{"compound": "bare monoclinic HfO2(-111)", "system": "one impact of a neutral 25 eV Ar atom, incident along the normal, aimed at a point 0.1 Å from the highest Hf atom, on a line that passes 1.69 Å from O at the top and 0.10 Å from Hf 0.9 Å below the top, slab at 0 K", "method": "PBEsol molecular dynamics", "remark": "not checked against measurements; one trajectory, not a mean", "final translational energy E_f of scattered Ar [eV]": 11.28, "fraction of incident energy retained by the reflected Ar [%]": 45.1}